Simulation summary

PdPtHgTe3 [C2/m]
functional: WC
remark: doubtful: it includes the strain energy of another functional's geometry
mixing energy relative to Pt2HgTe3 and Pd2HgTe3 in the P-3m1 structure: 2.785 meV per atom